First-principles data

* Al2SbAs [P-4m2], B dopant on an Al site, ordered alloy: HSE06 nearest-neighbour B–As distance, charge state 0 2.20 Å, boron displacement from the lattice site in the 0 charge state 0.03 Å